Computed values

r2SCAN meta-GGA run on InTa₂N₂ in No. 147 finished: formation energy from the elements = -0.96 eV/atom
r2SCAN meta-GGA run on YNi2Au3 in C2221 finished: formation energy from the elements = -0.48 eV/atom
r2SCAN meta-GGA run on Sr₂Co₂ScN₃ in No. 10 finished: formation energy from the elements = -0.90 eV/atom
r2SCAN+rVV10 run on GeSi₂N₄ in No. 148 finished: formation energy from the elements = -0.97 eV/atom